DFT results

## a-InGaZnO (In:Ga:Zn = 2:1:2), Zn atom (bonded to 4 O; 2.72 Å from the defect) at interstitial H (charge -1; as a hydroxyl; nearest metals In at 2.6 Å, In at 2.6 Å, Zn at 2.7 Å, Zn at 2.8 Å and Zn at 3.0 Å)
DFT (r2SCAN) results
remark: such values missed their lab check; a learned potential made the glass; it may ionize in a larger cell; metals trap two of the electrons, and in HSE06 such forms are almost never as stable as charge +1; includes a lasting rearrangement of the glass
QCC C_Q for Zn-67: -23.6 MHz
quadrupolar asymmetry: 0.57

## β-trisilicon tetranitride, carbon–hafnium complex (CSi–HfSi), charge +1, C1 symmetry, local vibrational mode: the highest of 3, mainly a stretch of N-C
DFT (r2SCAN) results
fraction of the mode's kinetic energy localized on the defect's C atom: 0.62
modal KE fraction (N neighbour, 1.35 Å from defect C): 0.28
modal KE fraction (N neighbour, 1.38 Å from defect C): 0.04
angle between the c axis and the displacement of the defect C atom: 26 deg

## the reaction Al(C2H5)2(Cp)* → Al(C2H5)2* + (Cp)* on Al/Ir-terminated IrAl(110)
r²SCAN+rVV10//rev-vdW-DF2 results
remark: this method puts whole depositions too far uphill
reaction energy relative to isolated adsorbed species, without coadsorbate interactions: 0.35 eV

## clean TiN(100), reaction Ru(tmm)(CO)3 → Ru(tmm)(CO)2* + CO* (Ru(tmm)(CO)3 = tricarbonyl(trimethylenemethane)ruthenium) at a full inhibitor layer of pivalic acid (bound by tBuCOOH → C5H9O2* + ½ H2; 3.9 per nm²), less one molecule per cell,, cell footprint 1.78 nm², gas pressure set to 10 Pa
transition-state theory on rev-vdW-DF2//r²SCAN+rVV10 results
remark: not checked against measurements; from a constrained structure, not a true saddle; the product can fall back, so it assumes a further step that takes 1 s; with estimated vibrations
log10 of the net rate per site in s⁻¹ at 150 °C, ignoring competing reactions: -39.2
log10 of the net rate per site in s⁻¹ at 250 °C, ignoring competing reactions: -34.3
log10 of the net rate per site in s⁻¹ at 350 °C, ignoring competing reactions: -31.0

## NiCl2(10-14) slab, reaction Ni(PF3)* + 2 Cl* → Ni vacancy + NiCl2(PF3)(g) at a top Ni atom (originally bonded to 5 Cl), surface unit cell of 1.44 nm²
ωB97M-V//r²SCAN+rVV10 results
remark: not checked against measurements; another spin state is close in energy
E_des of the etch product: 3.58 eV

## WCl(NH2) + Cl⁺ + 2e⁻ channel in the electron ionization of gas-phase WCl2(NH2)
B2GP-PLYP-D3(BJ)//ωB97X-D3(BJ) results
remark: not checked against measurements; a ground state's spin is unsure
reaction threshold energy from thermochemistry at 0 K: 17.56 eV

## amorphous HfO2 with 6.7 OH per nm², reaction O-H* + HfCp(NMe2)3 → O-Hf(C5H5)(NMe2)2* + HNMe2 (HfCp(NMe2)3 = (cyclopentadienyl)tris(dimethylamido)hafnium) at a full inhibitor layer of (dimethylamino)trimethylsilane (bound by SiMe3(NMe2) + H* → SiC3H9* + C2H7N; 2.5 per nm²), less one molecule per cell,, 1.19 nm² cell
HSE06-D3(BJ)//r²SCAN+rVV10 results
remark: not checked against measurements; one patch of a glass that a learned potential made
ΔETS (vs. separated reactants): -0.64 eV
activation barrier from the adsorbed state: 0.68 eV
transition-state energy difference between the inhibited and uninhibited surfaces (inhibited − uninhibited, each at its best site): 1.11 eV
energy change of reaction from isolated reactants to adsorbed products: -0.72 eV
reaction energy from the separated reactants to the separated products: -0.90 eV

## α-cristobalite SiO2(101) surface with 2.4 OSi(CH3)3 and 2.4 OH groups per nm², C atom (bonded to H, O and 2 C) of intact adsorbed AlMe2(OiPr), adsorbate coverage of 0.61 per nm²
HSE06 ΔSCF on r²SCAN+rVV10 geometries results
remark: not checked against measurements; one of several forms of this termination
C 1s binding energy shift relative to C bonded to H, O and 2 C in gas-phase AlMe2(OiPr): -1.54 eV

## hydroxylated monoclinic ZrO2(-111), with 2.3 terminal OH, 2.3 bridging OH and 2.3 H2O per nm², band of the wag of OH2 bonded to Zr (mixed with the rock of OH2 bonded to Zr; 3 modes per cell), 1.3 nm² cell
DFT (PBEsol) results
remark: not checked against measurements
absolute IR intensity A per cell (E-field perpendicular to the surface): 170 km/mol

## gas-phase dissociative electron attachment e⁻ + Hf(NMe2)2(OMe) → Hf(NMe2)(OMe) + NMe2⁻
r²SCAN-D4//ωB97X-D3(BJ) results
remark: not checked against measurements
reaction threshold energy from thermochemistry at 0 K: 3.58 eV

## the gas-phase dissociation OsOCl4 → OsOCl3 + Cl
r²SCAN-D4//ωB97X-D3(BJ) results
remark: not checked against measurements
BDE at 0 K: 2.49 eV

## gaseous HfEt(NMe2)2, name: bis(dimethylamido)(ethyl)hafnium
B2GP-PLYP-D3(BJ)//ωB97X-D3(BJ) results
remark: not checked against measurements
IE_v: 5.66 eV
adiabatic IP (cation undergoes rearrangement): 5.23 eV
VEA: 0.25 eV

## amorphous Ta2O5 with 4.7 OH per nm², reaction O-H* + Ru(tmm)(CO)3 → O-Ru(CO)3(tmm·H)* (Ru(tmm)(CO)3 = tricarbonyl(trimethylenemethane)ruthenium) at a full inhibitor layer of acetylacetone (enol) (bound by Hacac + OH* → C5H7O2* + H2O; 3.1 per nm²), less one molecule per cell,, 1.27 nm² cell, gas at 10 Pa
transition-state theory on r²SCAN+rVV10 results
remark: not checked against measurements; one patch of a glass that a learned potential made; the slab has a lower form; with estimated vibrations
Arrhenius activation energy referenced to the adsorbed state at 250 °C: 1.09 eV
log10 of the forward prefactor in s⁻¹ at 250 °C, with the adsorbed state as the initial state: 12.1
log10(k/s⁻¹) from the adsorbed state at 250 °C: 1.6
base-10 logarithm of the reverse rate coefficient in s⁻¹ at 250 °C: 4.7
log10(r_fwd / s⁻¹) per site at 250 °C, reverse reaction neglected: -4.5

## 180° domain wall on the (10-10) plane in wurtzite Al0.546Sc0.454N, zigzag IDB*, single disorder realization, 216 sites
PBEsol on r²SCAN+rVV10 geometries results
remark: not checked against measurements
domain wall energy: 163 mJ/m²
average domain wall migration barrier per unit area for a one-step advance of a flat wall: 179 mJ/m²

## polar dissociation of an isolated CCl2BrI molecule to CCl2Br⁺ and I⁻ by electron impact
ωB97M-V//ωB97X-D3(BJ) results
remark: not checked against measurements
reaction threshold energy from thermochemistry at 0 K: 6.55 eV

## 5-layer stack of BN in Ab Ca Ac Ca Ab stacking, site letters run upward through the stack, cations lowercase and anions uppercase
DFT (LDA) results
remark: not checked against measurements
valence band maximum with respect to the top-surface vacuum level: -5.984 eV
conduction band minimum relative to the top vacuum level: -1.859 eV